## beta-lithium ferrophosphate, T = 600 K
r2SCAN+U results
lattice thermal conductivity (a): 3.3 W/(m K)
lattice thermal conductivity (b): 3.5 W/(m K)
lattice thermal conductivity (c): 3.5 W/(m K)

## BiAu3O6 in C2/m, T = 600 K
r²SCAN results
lattice thermal conductivity (a): 1.8 W/(m K)
lattice thermal conductivity (b): 2.6 W/(m K)
lattice thermal conductivity (c): 1.2 W/(m K)

## BaGeSi3O9 in P-6c2, T = 600 K
r²SCAN results
lattice thermal conductivity: 2.6 W/(m K)
isotopically pure lattice thermal conductivity: 2.6 W/(m K)
lattice thermal conductivity in 100 nm grains: 2.3 W/(m K)
lattice thermal diffusivity: 0.92 mm²/s
isochoric heat capacity: 2.78 MJ/(m³ K)
heat capacity weighted anharmonic linewidth percent of frequency: 3.4

## Sr2SiTe2S2 in P21/m, T = 600 K
r2SCAN+rVV10 results
lattice thermal conductivity (a): 0.60 W/(m K)
lattice thermal conductivity (b): 0.63 W/(m K)
lattice thermal conductivity (c): 0.59 W/(m K)

## Mg14NiMnO16 in P4/mmm, at 600 K
r2SCAN+U results
lattice thermal conductivity: 13 W/(m K)
isotopically pure lattice thermal conductivity: 13 W/(m K)
lattice thermal conductivity in 100 nm grains: 7.8 W/(m K)
lattice thermal diffusivity: 3.2 mm²/s
isochoric heat capacity: 4.08 MJ/(m³ K)
heat capacity weighted anharmonic linewidth percent of frequency: 2.3

## ScGeNbO6 in P42nm, T = 300 K
r²SCAN results
lattice thermal conductivity: 9.3 W/(m K)
isotopically pure lattice thermal conductivity: 9.3 W/(m K)
lattice thermal conductivity in 100 nm grains: 6.5 W/(m K)
lattice thermal diffusivity: 3.3 mm²/s
isochoric heat capacity: 2.78 MJ/(m³ K)
heat capacity weighted anharmonic linewidth percent of frequency: 2.3

## AsSeI in P21/c, T = 600 K
r2SCAN+rVV10 results
lattice thermal conductivity: 0.56 W/(m K)
isotopically pure lattice thermal conductivity: 0.57 W/(m K)
lattice thermal conductivity in 100 nm grains: 0.51 W/(m K)
lattice thermal diffusivity: 0.41 mm²/s
isochoric heat capacity: 1.37 MJ/(m³ K)
heat capacity weighted anharmonic linewidth percent of frequency: 4.7

## Sr4Hf3SnO12 in P-1, T = 600 K
r²SCAN results
lattice thermal conductivity (a): 2.5 W/(m K)
lattice thermal conductivity (b): 2.4 W/(m K)
lattice thermal conductivity (c): 2.4 W/(m K)

## AgIn3P2Se2 in P-4m2, at 300 K
r2SCAN+rVV10 results
lattice thermal conductivity: 1.6 W/(m K)
isotopically pure lattice thermal conductivity: 1.6 W/(m K)
lattice thermal conductivity in 100 nm grains: 1.3 W/(m K)
lattice thermal diffusivity: 1.1 mm²/s
isochoric heat capacity: 1.46 MJ/(m³ K)
heat capacity weighted anharmonic linewidth percent of frequency: 4.4

## calcium orthostannate in Pbam, T = 300 K
r²SCAN results
lattice thermal conductivity (a): 8.7 W/(m K)
lattice thermal conductivity (b): 8.7 W/(m K)
lattice thermal conductivity (c): 17 W/(m K)

## BaZnPF in P4/nmm, T = 300 K
r²SCAN results
lattice thermal conductivity (a): 5.3 W/(m K)
lattice thermal conductivity (b): 5.3 W/(m K)
lattice thermal conductivity (c): 3.8 W/(m K)

## Ca2BiNbO6 in Cmc21, T = 300 K
r²SCAN results
lattice thermal conductivity (a): 1.2 W/(m K)
lattice thermal conductivity (b): 0.86 W/(m K)
lattice thermal conductivity (c): 1.6 W/(m K)